First-principles data

Crystal, Space group, System, Theory, Surface energy [J/m²]
Ge2Si2TiZr (100), No. 5, 10.9 Å thick film, r2SCAN meta-GGA, 1.51